Computed values

[r2SCAN with HSE06 band edges] Cd3ZnO4 in Pmn21, Cd vacancy, site 2a at 0 0.16 0 (remark: further charges may be stable): N_unpaired (q = +2) = 0.00, N_unpaired (q = -1) = 1, N_unpaired (q = -2) = 0.00
[r2SCAN with HSE06 band edges] α-gallium orthophosphate, point defect Mg_Ga (remark: further charges may be stable): N_unpaired (q = 0) = 1, N_unpaired (q = -1) = 0.00
[r2SCAN with HSE06 band edges] tetragonal strontium disulfide in #140, point defect P_S (remark: further charges may be stable): N_unpaired (q = 0) = 1, N_unpaired (q = -1) = 0.00
[r2SCAN with HSE06 band edges] triclinic Sr3Ga4O9 (strontium gallium oxide) in #2, point defect O_i (remark: further charges may be stable): N_unpaired (q = +1) = 1, N_unpaired (q = 0) = 0.00, N_unpaired (q = -2) = 0.00